PBE run on LiMgH3 (R3c), neutral Mg-on-Li antisite, 70-atom cell (remark: doubtful: the moment doesn't fit the electron count, so bands are partly filled on this k-mesh) finished: total spin magnetic moment of the cell = 0.750 Bohr magnetons, maximum local spin moment = 0.026 Bohr magnetons
PBEsol run on Mg2 O3 Zn1 (Cc), neutral vacancy on the Zn sublattice (V_Zn), 36-atom host supercell finished: total spin magnetic moment of the cell = 2 Bohr magnetons, maximum local spin moment = 0.355 Bohr magnetons
r2SCAN run on Ge1 O4 Si1 (C2221), Bi dopant on a Ge site (Bi_Ge), on 1 of 4 sublattice sites finished: total spin magnetic moment of the cell = 1 Bohr magnetons, maximum local spin moment = 0.260 Bohr magnetons
HSE06 run on HfNbCrN3 (P3m1), S substituting for N (next to 3 Hf and 3 Nb), 1 in 12 (remark: doubtful: the cells may differ in a second way, such as a distortion that only some of them made, so their differences needn't come from the stated change) finished: total spin magnetic moment of the cell = 8.792 Bohr magnetons, maximum local spin moment = 2.429 Bohr magnetons